{"formula": "Ga8Te5Se3", "sg": "Pm, No. 6", "case": "Pm order with 47% unlike pairs", "xc": "LDA", "remark": "doubtful: it includes the strain energy of another functional's geometry", "relative energy vs. the Pm ordering with 36% heteroatomic pairs [meV/atom]": -8.047}